MoCuAl4 [I4/mmm], V_Mo^{×}, 24-atom supercell
functional: DFT-PBEsol
DOS near E_F (about ±0.4 eV): 0.362 states/eV per atom

TaRhCu2 [I-4m2], Rh_Cu^{×} (site 1 of 2), 36-atom supercell
functional: HSE03
DOS near E_F (about ±0.4 eV): 0.398 states/eV per atom

Ca7CuPt2O12 [C2], Cl substituting for O (site 3 of 6), 1 in 24
functional: DFT-HSE06
computed electronic gap between occupied and empty levels: 2.440 eV
total magnetic moment per cell: 1 μ_B
maximum site-projected spin moment: 0.710 μ_B

HfNb2Te6 [C2/m]
functional: r2SCAN+rVV10
cell volume per atom: 27.7 A^3/atom

CaRhAl5 [P4/mmm], Na substituting for Ca, 1 in 4
functional: WC
remark: doubtful: it includes the strain energy of another functional's geometry
ΔE_sub: 1.70 eV

KHoS2 [R-3m], (11-20) surface plane, slab thickness = 8.0 Å
functional: PET-OMat-S (machine-learned potential)
remark: not the ground state
specific surface energy: 0.61 J/m^2

Ti2PS2 [R-3m], sheet, 3 layers
functional: HISS
computed energy gap: 0.00 eV

Nb2O2F3 [C2/c]
functional: r2SCAN+rVV10
ΔE_f: -3.04 eV per atom

Ga2SeS4 [I4/m]
functional: DFT-HSE06
ΔE_f: -0.45 eV per atom

ScTaAl4 [F-43m], V_Ta^{×}, 24-atom cell, chemical potentials of the pure elements
functional: r2SCAN+rVV10
remark: doubtful: it includes the strain energy of another functional's geometry
formation energy E_f: 1.81 eV

Nb3Au2 [I4/mmm], Ge_Au, substituted fraction x = 1/10
functional: DFT-HSE06
DOS near E_F (about ±0.4 eV): 0.447 states/eV per atom

KGdS2 [R-3m], (11-20) surface, 6.1 Å film
functional: DFT-HSE06
valence band maximum below the vacuum level: 4.70 eV

Co6Pd [I4/mmm]
functional: MEAM (force field)
lowest Γ-point phonon frequency excluding acoustic modes (imaginary reported as negative): 85.08 cm-1

Ti2NbMoSe8 [P1], Sb substituting for Se (site 1 of 4), 1 in 32
functional: rVV10
cell parameter a: 3.472 Å
length of lattice vector b: 6.031 Å
unit cell dimension c: 13.59 Å
⟨d⟩ from the doped site to its 3 NNs: 2.805 Å
ΔV_atom/V_atom: 1.664 %

GeSi5 [P2/c], (001) surface, 4.1 Å film, hydrogen-capped
functional: DFT-HSE06
electron affinity (EA): 2.73 eV

BaTiO3 [C2/m], (001) surface, 6.0 Å film
functional: GAM
electron affinity (EA): 1.95 eV
measured: BaTiO3 (P4mm): electron affinity 3.82 eV

epsilon-Ti2N [P42/mnm], (001) surface plane, slab thickness = 7.5 Å
functional: DFT-r2SCAN
DOS near E_F (about ±0.2 eV): 0.949 states/eV per atom

RuZnSn4 [I4/mcm], Mn substituting for Ru, 1 in 4
functional: DFT-r2SCAN
cell parameter a: 6.762 Å
unit cell dimension c: 10.91 Å
⟨d⟩ from the doped site to its 10 NNs: 2.779 Å
ΔV_atom/V_atom: -0.746 %

Tl2SeI4 [I4/mmm], (101) surface, 5.9 Å film
functional: r2SCAN+SOC
electron affinity (EA): 3.83 eV

ZrNbNiP [P21/m], (010) surface, 3.6 Å film
functional: r2SCAN+rVV10
vacuum work function: 3.44 eV

YIrZn [P31m], Cd_Zn, substituted fraction x = 1/9
functional: DFT-PBEsol
DOS near E_F (about ±0.4 eV): 0.466 states/eV per atom

Ti2ZrMoS8 [C2/m]
functional: r2SCAN+rVV10
magnetic moment: 0.17 μB per atom

TiHf2NbO8 [P1]
functional: DFT-r2SCAN
DOS near E_F (about ±0.4 eV): 0.249 states/eV per atom
spin polarisation near the Fermi level: 79.70 %
maximum site-projected spin moment: 0.510 μ_B

Sr3FeCu2O9 [P-3], neutral Cu vacancy, 45-atom cell
functional: DFT-r2SCAN
average outward movement of the atoms coordinating the defect site: 0.134 Å
greatest distance moved by any host atom: 0.166 Å